| formula | symmetry | theory | formation energy per atom [eV atom⁻¹] |
|---|---|---|---|
| ZrMn2Fe3 | R3m | r²SCAN | 0.0 |